Calculations on omega-Fe with GGA-PBEsol (remark: doubtful) yield an electronic density of states near the Fermi level (within about 0.2 eV) of 1.071 states/eV per atom, a Fermi velocity averaged over the Fermi surface of 2.886 10⁵ m/s, a near-EF spin polarization of 27.32 % and a maximum atom-resolved spin moment of 1.323 Bohr magnetons. In experiments on Fe (fcc, Fm-3m), the ordered moment is 0.7 μB (for Fe, metastable fcc phase).
Calculations on NbAlN2 (I4_1/amd) with r²SCAN yield an electronic density of states near the Fermi level (within about 0.2 eV) of 0.208 states/eV per atom.
Calculations on TiMoRu2 (Cmcm) with GGA-PBEsol yield an electronic density of states near the Fermi level (within about 0.2 eV) of 0.888 states/eV per atom, a polycrystalline shear modulus in the Voigt-Reuss-Hill approximation of 93.67 GPa, an E_VRH of 251.1 GPa, a Poisson's ratio νH in the Hill approximation of 0.340, a polycrystalline longitudinal sound velocity of 6.203 km/s and an aggregate shear-wave velocity VS of 3.052 km/s.
With r²SCAN, we obtain for Sc2SeS (P63/mmc) an electronic density of states near the Fermi level (within about 0.2 eV) of 0.374 states/eV per atom and a ΔE (vs. R3m phase) of -38.48 meV per atom.
Calculations on Ta3Te (Pm-3n) with LDA yield an electronic density of states near the Fermi level (within about 0.2 eV) of 0.526 states/eV per atom, a polycrystalline shear modulus in the Voigt-Reuss-Hill approximation of 95.81 GPa, an E_VRH of 248.4 GPa, a C11 of 357.1 GPa, a C12 of 126.3 GPa and a C44 of 84.58 GPa.
With GGA-PBEsol, we obtain for IrRu2 (I4/mmm) an electronic density of states near the Fermi level (within about 0.2 eV) of 0.938 states/eV per atom, a Fermi velocity averaged over the Fermi surface of 5.853 10⁵ m/s, a direction-averaged ωp of 9.273 eV, an unscreened plasma energy in the basal plane of 9.575 eV, a c-axis unscreened plasma energy of 8.636 eV and a mean ρ0 × λ over crystal directions of 4.412 10⁻¹⁶ Ω m².
Calculations on Au2ZnSnTe4 (I-42m) with GGA-PBEsol yield an electronic density of states near the Fermi level (within about 0.2 eV) of 0.199 states/eV per atom.
Calculations on WTa3 (Cmmm) with HSE06 yield an electronic density of states near the Fermi level (within about 0.2 eV) of 0.825 states/eV per atom and a Fermi velocity averaged over the Fermi surface of 5.707 10⁵ m/s.
Calculations on TaRh2Zn (I4/mmm) with LDA yield an electronic density of states near the Fermi level (within about 0.2 eV) of 0.315 states/eV per atom and a Fermi velocity averaged over the Fermi surface of 6.268 10⁵ m/s.
With rMS-RPBEl, we obtain for HfCoZn (Cmcm) an electronic density of states near the Fermi level (within about 0.2 eV) of 0.529 states/eV per atom.
Calculations on Y2N (R-3m) (at the lattice parameters of In2N) with r2SCAN+SOC yield an electronic density of states near the Fermi level (within about 0.2 eV) of 0.809 states/eV per atom.
Calculations on HfTaSi2 (P4/mmm) (on the lattice of HfTaAl2) with GGA-PBEsol yield an electronic density of states near the Fermi level (within about 0.2 eV) of 0.625 states/eV per atom, a direction-averaged ωp of 6.534 eV, an unscreened plasma energy in the basal plane of 6.349 eV, a c-axis unscreened plasma energy of 6.888 eV, a mean ρ0 × λ over crystal directions of 8.623 10⁻¹⁶ Ω m² and a ρλ figure of merit for basal-plane transport of 9.213 10⁻¹⁶ Ω m².
With LDA, we obtain for AuCuZnAl (P4mm) an electronic density of states near the Fermi level (within about 0.2 eV) of 0.249 states/eV per atom and a Fermi velocity averaged over the Fermi surface of 9.817 10⁵ m/s.
Calculations on Co4CuAgAl2 (Cmmm) (+4.5% biaxial strain in the (001) plane) with HISS (remark: doubtful: the run may have ended in a false, metastable or unconverged electronic or spin state) yield an electronic density of states near the Fermi level (within about 0.2 eV) of 0.313 states/eV per atom, a near-EF spin polarization of -15.18 %, a maximum atom-resolved spin moment of 1.945 Bohr magnetons, an E(ε) − E(0) of 184.5 meV per atom and an average of the two in-plane principal stresses (tension taken as positive) of 7.657 GPa.
With optB86b-vdW, we obtain for Al3BN2P2 (P3m1) an electronic density of states near the Fermi level (within about 0.2 eV) of 0.051 states/eV per atom.
With TM, we obtain for SrPtCu4 (P-6m2) an electronic density of states near the Fermi level (within about 0.2 eV) of 0.281 states/eV per atom.
Calculations on Sr2AuO4 (I4/mmm) with MS-PBEl yield an electronic density of states near the Fermi level (within about 0.2 eV) of 0.078 states/eV per atom.
Calculations on MnRh2Ga (Fm-3m) (+0.75% uniaxial strain parallel to [001]) with GGA-PBEsol yield an electronic density of states near the Fermi level (within about 0.2 eV) of 0.625 states/eV per atom, a Fermi velocity averaged over the Fermi surface of 2.179 10⁵ m/s, a near-EF spin polarization of 86.69 %, a maximum atom-resolved spin moment of 3.412 Bohr magnetons, an E(ε) − E(0) of 0.448 meV per atom and an applied uniaxial stress (σ > 0 for tension) of 1.354 GPa.
With TPSS, we obtain for SrMgAgAl2 (Imm2) (at the lattice parameters of SrMgInAl2) an electronic density of states near the Fermi level (within about 0.2 eV) of 0.534 states/eV per atom.
Calculations on Hf2InC MAX phase (P63/mmc) with SOGGA yield an electronic density of states near the Fermi level (within about 0.2 eV) of 0.244 states/eV per atom.
Calculations on Hf4GaSnN2 (P-6m2) with SCAN+rVV10 yield an electronic density of states near the Fermi level (within about 0.2 eV) of 0.380 states/eV per atom.
Calculations on CaAgZn2Al (Imm2) (at the lattice parameters of SrAgZn2Al) with LDA yield an electronic density of states near the Fermi level (within about 0.2 eV) of 0.500 states/eV per atom.
With PBEsol+SOC, we obtain for PtNi3Se6 (R3) an electronic density of states near the Fermi level (within about 0.2 eV) of 0.567 states/eV per atom.
Calculations on La4Al4SeS (C2/m) with GGA-PBEsol yield an electronic density of states near the Fermi level (within about 0.2 eV) of 0.398 states/eV per atom.
Calculations on Sc2SnAs (R-3m) with r2SCAN+D3(BJ)-ATM yield an electronic density of states near the Fermi level (within about 0.2 eV) of 0.340 states/eV per atom and a Fermi velocity averaged over the Fermi surface of 5.412 10⁵ m/s.
With SCAN+rVV10, we obtain for RhCu3 (Pmmm) (on the lattice of AuCu3) (remark: doubtful: the cells may be in different spin or electronic states, so their differences needn't come from the stated change) an electronic density of states near the Fermi level (within about 0.2 eV) of 0.714 states/eV per atom and a Fermi velocity averaged over the Fermi surface of 3.783 10⁵ m/s.
With OFR2, we obtain for Ta2AlCo5 (C222) (+2.4% [100] uniaxial strain, lateral dimensions fixed) an electronic density of states near the Fermi level (within about 0.2 eV) of 0.808 states/eV per atom, a near-EF spin polarization of -38.78 % and a maximum atom-resolved spin moment of 1.258 Bohr magnetons.
With MS-PBEl, we obtain for HfPtNiAl (F-43m) an electronic density of states near the Fermi level (within about 0.2 eV) of 0.600 states/eV per atom and a Fermi velocity averaged over the Fermi surface of 4.625 10⁵ m/s.
Calculations on Sc2Pd3Sn2 (R3m) with HSE06 yield an electronic density of states near the Fermi level (within about 0.2 eV) of 0.540 states/eV per atom.
With HSE12s, we obtain for Ga4BP4Sb (R3m) (pressurized to 6 GPa) an electronic density of states near the Fermi level (within about 0.2 eV) of 0.085 states/eV per atom.
Calculations on Ca3MgCu2 (P4/mmm) (+1% isotropic strain within the (100) plane) with LDA yield an electronic density of states near the Fermi level (within about 0.2 eV) of 0.817 states/eV per atom, an E(ε) − E(0) of 0.970 meV per atom and an average of the two in-plane principal stresses (tension taken as positive) of 0.664 GPa.
With LDA+SOC, we obtain for Sc4Au3In (R-3m) (at 4.5 GPa) an electronic density of states near the Fermi level (within about 0.2 eV) of 0.828 states/eV per atom.